{"formula": "bare TiN(100)", "case": "reaction [C6H6N]* + Mo(PhEt)2 → [C6H6N]Mo(PhEt)* + PhEt (Mo(PhEt)2 = bis(ethylbenzene)molybdenum) at a full inhibitor layer of aniline (bound by aniline → C6H6N* + ½ H2; 4.5 per nm²), less one molecule per cell,, 1.78 nm² cell, gas at 10 Pa", "xc": "transition-state theory on optB88-vdW//r²SCAN+rVV10", "remark": "not checked against measurements; a structure isn't fully relaxed; no saddle was found; the products lie above the transition state; with estimated vibrations", "base-10 logarithm of the per-site net rate in s⁻¹ at 150 °C, assuming no competing reactions": -11.3, "base-10 logarithm of the per-site net rate in s⁻¹ at 250 °C, assuming no competing reactions": -8.9, "base-10 logarithm of the per-site net rate in s⁻¹ at 350 °C, assuming no competing reactions": -7.2}